Calculated properties

Y4RuIr [P21/c] by r²SCAN -> density of states at the Fermi energy including spin-orbit interaction 0.51 per eV per atom, cohesive energy including spin-orbit coupling 5.28 eV atom⁻¹
MgIn2Ga6 [P6/mmm] by r²SCAN -> unscreened intraband plasma energy 8.90 eV, minimum Drude plasma frequency over polarization directions 8.69 eV, position of the lowest plasmon resonance 12.82 eV, negative of the ratio of the real to the imaginary part of the permittivity at 633 nm 2.8, solar absorptance at zero transmittance 8 %, visible light transmission (VLT) through a 10 nm film 14 %
Rb4OIBr [Cmcm] by r²SCAN+rVV10 shifted to the HSE06 gap -> n_a(589 nm) 1.69, real part of the refractive index for E ∥ b at 589 nm 1.74, n_c(589 nm) 1.69
Sc6Co2In [Immm] by r²SCAN -> electron occupation of the 3d subshell per scandium atom 1.8, E_F-referenced center of mass of the occupied Sc 3d partial DOS -1.37 eV, electron occupation of the 3d subshell per cobalt atom 8.0, E_F-referenced center of mass of the occupied Co 3d partial DOS -1.89 eV, electron occupation of the 5s subshell per indium atom 1.3, E_F-referenced center of mass of the occupied In 5s partial DOS -5.84 eV